First-principles data

WCo3Al2 (P4/mmm, no. 123), (110) face, d_slab = 3.9 Å; optPBE-vdW; magnetic moment per atom 0.29 Bohr magnetons per atom
VPtSe3Te (Pm, no. 6); optB86b-vdW; magnetic moment per atom 0.16 Bohr magnetons per atom
CoNi2B (Cmcm, no. 63), (110) face, d_slab = 5.2 Å; r²SCAN; magnetic moment per atom 0.54 Bohr magnetons per atom
CeCoGe (P4/nmm, no. 129), (100) face, d_slab = 4.1 Å; BEEF-vdW; magnetic moment per atom 0.16 Bohr magnetons per atom
TiMnSb (Pnma, no. 62); r2SCAN+rVV10 (remark: doubtful); magnetic moment per atom 0.68 Bohr magnetons per atom
CaMnIrGe2 (I-4m2, no. 119); LDA; magnetic moment per atom 0.51 Bohr magnetons per atom
FeRh2Co (I-4m2, no. 119), (100) face, d_slab = 5.5 Å; HSE; magnetic moment per atom 1.92 Bohr magnetons per atom
WCo4Al (P-3m1, no. 164), (10-10) face, d_slab = 12.0 Å; WC; magnetic moment per atom 0.74 Bohr magnetons per atom
CoPdCuSn (P3m1, no. 156), (11-20) face, d_slab = 3.9 Å; GGA-PBEsol; magnetic moment per atom 0.40 Bohr magnetons per atom
Fe2Pd6Ag (C2/m, no. 12), (100) face, d_slab = 8.1 Å; LDA; magnetic moment per atom 0.87 Bohr magnetons per atom
GdPdIn (P-62m, no. 189); GGA-PBEsol; magnetic moment per atom 2.38 Bohr magnetons per atom
Co5Cu2 (Immm, no. 71), (100) face, d_slab = 4.9 Å; r²SCAN; magnetic moment per atom 1.37 Bohr magnetons per atom
MnFeS3 (P21/m, no. 11), (010) face, d_slab = 4.8 Å; LDA (remark: doubtful); magnetic moment per atom 0.09 Bohr magnetons per atom
CmCl3 (P63/m, no. 176), (10-10) face, d_slab = 6.4 Å; GGA-PBEsol; magnetic moment per atom 1.75 Bohr magnetons per atom
Mn4CuAl5 (P4/mmm, no. 123), (110) face, d_slab = 3.9 Å; GGA-PBEsol; magnetic moment per atom 1.01 Bohr magnetons per atom
Pb2HfRuO6 (I4/m), (100) surface, 5.6 Å film; HSEsol (remark: doubtful: the run may have ended in a false, metastable or unconverged electronic or spin state); magnetic moment per atom 0.00 Bohr magnetons per atom
Fe3Pt2Ni (P4/mmm, no. 123), (110) face, d_slab = 3.7 Å; HISS; magnetic moment per atom 1.93 Bohr magnetons per atom
L12 DyAl3; HISS; magnetic moment per atom 1.06 Bohr magnetons per atom
MnBiS2Br (C2/m), (100) surface, 12.5 Å film; r2SCAN+rVV10 (remark: not the ground state); magnetic moment per atom 1.00 Bohr magnetons per atom
ZnVO3 (Cmcm, no. 63), (010) face, d_slab = 15.2 Å; r²SCAN; magnetic moment per atom 0.20 Bohr magnetons per atom
CoCr2Te4 (C2/m, no. 12); r²SCAN; magnetic moment per atom 1.07 Bohr magnetons per atom
IrCo7Ni2 (C2/m, no. 12), (110) face, d_slab = 9.8 Å; HSE; magnetic moment per atom 1.66 Bohr magnetons per atom
Zr3VSe8 (R-3m); r2SCAN+D3(BJ); magnetic moment per atom 0.09 Bohr magnetons per atom
Rh2CoSn (I4/mmm, no. 139), (100) face, d_slab = 4.0 Å; LDA; magnetic moment per atom 0.66 Bohr magnetons per atom
Sc4Ti2Zn7 (R3m, no. 160); r²SCAN; magnetic moment per atom 0.39 Bohr magnetons per atom
UCuGa (P63/mmc, no. 194), (10-10) face, d_slab = 11.9 Å; GGA-PBEsol; magnetic moment per atom 0.86 Bohr magnetons per atom
Mg4VO5 (I4/m), (001) surface, 8.5 Å film; PBEsol+U (remark: not the ground state); magnetic moment per atom 0.30 Bohr magnetons per atom
triclinic cupric tungstate (P-1, no. 2); r²SCAN (remark: not the ground state); magnetic moment per atom 0.17 Bohr magnetons per atom
Ru4FeAl5 (P4/mmm); r²SCAN; magnetic moment per atom 0.25 Bohr magnetons per atom
MnFe3Co2 (Cmmm, no. 65), (010) face, d_slab = 6.0 Å; r²SCAN; magnetic moment per atom 2.56 Bohr magnetons per atom
Co2Pt, (110) film, about 7 Å thick ({100} on the underlying cubic axes), with Fe for the outermost Co; GGA-PBEsol; magnetic moment per atom 1.65 Bohr magnetons per atom
VSnSSe3 (Pm, no. 6); rev-vdW-DF2; magnetic moment per atom 0.14 Bohr magnetons per atom